Computed values

compound & space group & case & functional & DOS at E$_{F}$ [states/eV per atom] \\
\hline
(010) PtNiGeSi surface & Pmc2$_{1}$ & slab thickness = 6.0 Å & GGA-PBE & 0.529 \\
TaS2 & R-3m & sheet, 5 layers & WC & 0.465 \\